orthorhombic Sb4Se3S3 [#26] by a photovoltaic cell's simulation (drift-diffusion, with HSE06's gap and AMSET on r2SCAN's bands) -> open-circuit voltage (V_OC) at a laser wavelength of 405 nm 1.18 V